Computed values

crystal & symmetry & system & method & remark & result \\
\hline
monoclinic Ta₆Ru₅Rh(110) slab & C2/m & 8.1 Å thick film & PBEsol & - & density of states within about 0.2 eV of the Fermi level 0.859 states/eV per atom \\
orthorhombic SrCaPdGa(010) slab & Amm2 & 10.9 Å thick film & PBEsol & - & work function 3.01 eV \\
Zn13Al2 & R-3m & neutral Zn vacancy (6-fold site), 30-atom cell, Al-rich & LDA & doubtful: it includes the strain energy of another functional's geometry & defect formation energy 0.67 eV \\
cubic Sr₂MgSn(110) slab & Fm3̄m & 14.2 Å thick film & rev-vdW-DF2 & - & work function 3.18 eV \\
BaAgSi & Immm & (100) surface, 4.5 Å film & HISS & doubtful: it includes the strain energy of another functional's geometry & surface energy 0.67 J/m² \\
tetragonal CrTiZrN₃ & I4mm & - & BEEF-vdW & - & density of states within about 0.2 eV of the Fermi level 0.406 states/eV per atom; spin polarisation near the Fermi level 2.31 %; largest spin moment on one atom 2.541 μB \\
trigonal CoAs₂O₆ & P3̄1m & - & HSE06 & not the ground state & net moment 0.33 μB per atom \\
rhombohedral Bi₃Se₄ & R3̄m & iodine incorporated on the selenium sublattice (I_Se) (6-fold site), 1 of 16 replaced & HSE06+D3(BJ) & - & substitution energy 0.89 eV \\
tetragonal Sc₂CoAl₈ & P4/mmm & titanium incorporated on the scandium sublattice (Ti_Sc), 1 of 8 replaced & r²SCAN+SOC & - & density of states within about 0.4 eV of the Fermi level 0.313 states/eV per atom \\
tetragonal ordered Mg₀.₁₂₅Zn₀.₈₇₅O & I4̄m2 & gallium incorporated on the zinc sublattice (Ga_Zn) (site 2 of 2), 1 of 14 replaced & GAM & - & reflectance at 589 nm 5.582 %; refractive index at 589 nm 1.618; extinction coefficient at 589 nm 0.029; refractive index at 193 nm 1.982; extinction coefficient at 193 nm 0.627 \\
rhombohedral Ta₂V₃Mo & R3̄m & zirconium incorporated on the vanadium sublattice (Zr_V), 1 of 12 replaced & SevenNet-l3i5 (machine-learned potential) & - & substitution energy 1.16 eV \\
rhombohedral lithium niobite(112̄0) slab & R3m & 7.2 Å thick film & HSE06 & - & mean distance to the nearest neighbour 1.980 Å; distance between the film's outermost nuclei 5.689 Å; shortest distance between two atoms 1.892 Å \\
rhombohedral Ba₂La₂CoTe₂O₁₂ & R3̄ & - & PBEsol & - & volume 13.5 Å³ per atom \\
cubic SrMgRh₄ & F4̄3m & copper incorporated on the rhodium sublattice (Cu_Rh), 25% Cu substitution & HSE12 & - & density of states within about 0.4 eV of the Fermi level 0.544 states/eV per atom \\
orthorhombic Au₅Cu(100) slab & Cmmm & 9.8 Å thick film & r2SCAN & - & mean distance to the nearest neighbour 2.759 Å; distance between the film's outermost nuclei 8.041 Å; shortest distance between two atoms 2.654 Å \\
rhombohedral Rh₄NiSi₂(101̄1) slab & R3̄m & 10.3 Å thick film & HSE06 & - & work function 4.33 eV \\